Within HISS, Al_In + H near the interface of amorphous HfO2 on amorphous In3GaZn2O8 (1.5 angstroms inside the In3GaZn2O8 (amorphous) from interface 1) (remark: one site in one model; one charge is only metastable; the glass itself may hold the carrier; the passivant doesn't stay bonded at the defect; its depth differs with its charge; the same calculation in HSE06 missed its lab check) is found to have a transition level above valence band of amorphous In3GaZn2O8 (+1/-1) of 4.01 eV. Mg_In + H near the interface of amorphous Al2O3 on amorphous In3GaZn2O8 (2.4 angstroms inside the In3GaZn2O8 (amorphous) from interface 1) was studied in DFT (r2SCAN) (remark: one site in one model; one charge is only metastable; the glass itself may hold the carrier; the same calculation in HSE06 missed its lab check), where its transition level above valence band of amorphous In3GaZn2O8 (+1/0) equals -0.28 eV.